First-principles data

Compound, Space group, System, Theory, Remark, Result
CH₃OH adsorbed on Al-terminated D023-ZrAl₃(110), -, -, r²SCAN+rVV10//rev-vdW-DF2, the same calculation in rev-vdW-DF2 missed its lab check on binding energies, Gibbs adsorption energy within the harmonic approximation at 200 °C and 10 Pa 0.31 eV; Gibbs adsorption energy within the harmonic approximation at 300 °C and 10 Pa 0.55 eV; Gibbs adsorption energy within the harmonic approximation at 400 °C and 10 Pa 0.78 eV
NiAl, Pm-3m, "Cd diffusion by exchange with a vacancy, substituting for Al, as a complex with a vacant Al site", optB86b-vdW on r²SCAN geometries, not checked against measurements; an upper bound; activation energies built on it missed their lab check, "activation energy for migration in three dimensions 1.96 eV; highest saddle-point energy for solute jumps, relative to the most stable solute–vacancy pair 1.65 eV"